When a Mn-for-Cu substitution in orthorhombic AuCuZn₂ in Pmmn, orthorhombic (1 out of 8) is calculated with DFT (PBEsol), the ΔE_sub is 0.5 eV.
We ran DFT (PBEsol) on Ge substituting for Si (next to 4 Mo, 3 Si and 3 Ti) in Ti4Mo2Si5 in C2/c (1 in 20) and found that its ΔE_sub is 0.5 eV.
We ran BLYP on a Cd-for-In substitution in trigonal Hf₃Fe₂In₃ in P31m, trigonal (1 out of 9) (remark: doubtful: it includes the strain energy of another functional's geometry) and found that its ΔE_sub is -0.1 eV.
When In substituting for Pd (site 1 of 2) in D022 TaPd3 in I4/mmm (1 in 27) is calculated with MACE-MPA-0 (machine-learned potential), the ΔE_sub is 0.9 eV.
We ran PET-OMat-S (machine-learned potential) on Na substituting for Mg in Mg2Sc3MnS8 in R-3m (1 in 4) and found that its ΔE_sub is 1.1 eV.
When an As-for-S substitution (site 2 of 2) in trigonal Hf₂TaS₄Se₂ in P3̄m1, trigonal (1 out of 16) is calculated with vdW-DF-C09 (remark: doubtful: it includes the strain energy of another functional's geometry), the ΔE_sub is 2.8 eV.
We ran r2SCAN+SOC on a Ge-for-Pb substitution in cubic Y₃PbC in Pm3̄m, cubic (1 out of 8) and found that its ΔE_sub is 0.3 eV.
We ran hybrid DFT (HSE06) on a Re-for-Mn substitution in monoclinic Y₃Mn₂Ni₇ in C2/m, monoclinic (1 out of 6) (remark: doubtful: it includes the strain energy of another functional's geometry) and found that its ΔE_sub is 1.2 eV.
We ran hybrid DFT (HSE06) on a Cl-for-Se substitution (site 2 of 3) in orthorhombic Pb₃SnSSe₃ in Pmm2, orthorhombic (1 out of 12) (remark: doubtful: the cells may differ in a second way, such as a distortion that only some of them made, so their differences needn't come from the stated change) and found that its ΔE_sub is 0.0 eV.
We ran DFT (r2SCAN) on a Cd-for-Ga substitution in monoclinic In₂GaSb₃ in C2/m, monoclinic (1 out of 4) and found that its ΔE_sub is -0.1 eV.
We ran DFT (PBEsol) on a Cu-for-Ag substitution in tetragonal SrAg₂GaGe in I4mm, tetragonal (1 out of 10) and found that its ΔE_sub is 0.1 eV.
We ran DFT (PBEsol) on a Bi-for-Hg substitution in stannite Cu₂HgSiTe₄ (1 out of 5) (remark: doubtful) and found that its ΔE_sub is 1.1 eV.